Simulation summary

When trigonal Li₆Sn₂SiF₁₈ in P3 is calculated with HSE06, the enthalpy of mixing ΔH_mix from the P321 end members Li₂SnF₆ and Li₂SiF₆ is 5.612 meV atom⁻¹.